Computed values

Calculations on a (100) film of NbNiAs (about 9 Å thick, with P for the outermost As) with HISS+SOC yield an average DOS within approximately ±0.2 eV of the Fermi level of 0.341 states/eV per atom.

Calculations on CoMoP2 (P63/mmc) with PET-OMat-S (machine-learned potential) yield a volume of 13 Å3/atom.